First-principles data

[hybrid DFT (HSE06)] tetragonal Pb₄S₂SeTe [#99]: computed largest eigenvalue gap in the neighborhood of the Fermi level = 0.775 eV, computed electronic gap between occupied and empty levels = 0.775 eV